monoclinic Ca1 P4 (space group P2$_{1}$/c, no. 14) was studied in r2SCAN meta-GGA, where its ΔH$_{f}$ equals -0.6 eV/atom.
monoclinic As1 Sb3 Te3 (space group C2/m, no. 12) was studied in DFT-LDA, where its density of states N(E) averaged over approximately E$_{F}$ ± 0.4 eV equals 0.181 states/eV per atom.
Within MACE-MPA-0 (machine-learned potential), a neutral palladium vacancy (site 5 of 5) in tetragonal Al1 Hf1 Pd14 (space group P4/mmm, no. 123) (32-atom host supercell, chemical potentials taken from the elemental phases) is found to have a formation enthalpy of 1.4 eV.
Within r2SCAN meta-GGA, a germanium substitutional on arsenic (site 2 of 4) in monoclinic As2 Ba1 In2 (space group P2/m, no. 10) (1 out of 16) is found to have a ΔE$_{sub}$ of 1.4 eV.